monoclinic C2H8IN in C2/m, at 3 GPa by PET-OMAD-S+D3(BJ) (machine-learned potential) (remark: doubtful: it relaxed to a cell whose proportions differ from the given one's by over 8%) -> minimum optical phonon frequency ω_min at the Γ point (imaginary modes negative) 33.03 1/cm
Au2CuSb4 in R-3m by PET-OMat-S (machine-learned potential) -> minimum optical phonon frequency ω_min at the Γ point (imaginary modes negative) 11.33 1/cm
rhombohedral gold niobium nitride AuNbN2 in R-3m by LDA -> minimum optical phonon frequency ω_min at the Γ point (imaginary modes negative) 69.97 1/cm
rhombohedral ScCdPS in R3m by PBEsol -> minimum optical phonon frequency ω_min at the Γ point (imaginary modes negative) 43.26 1/cm, mean electronic dielectric constant ε∞ 7.367, n_avg (long-wavelength limit, mean over directions) 2.714, extraordinary minus ordinary refractive index 0.135
tetragonal Cs2SCl4Br2 in I4/mmm by PBEsol -> minimum optical phonon frequency ω_min at the Γ point (imaginary modes negative) 43.67 1/cm, mean electronic dielectric constant ε∞ 3.945, n_avg (long-wavelength limit, mean over directions) 1.986, extraordinary minus ordinary refractive index 0.123
orthorhombic IrC4N2H4Br2 in Cmmm by rVV10 -> minimum optical phonon frequency ω_min at the Γ point (imaginary modes negative) 48.96 1/cm
Li2CuCl3 in I4/mmm by PBEsol -> minimum optical phonon frequency ω_min at the Γ point (imaginary modes negative) -30.67 1/cm, mean electronic dielectric constant ε∞ 4.248, n_avg (long-wavelength limit, mean over directions) 2.061, extraordinary minus ordinary refractive index -0.120
rhombohedral In4Te2SeS in R3m by PET-OMat-S+D3(BJ) (machine-learned potential) -> minimum optical phonon frequency ω_min at the Γ point (imaginary modes negative) 19.96 1/cm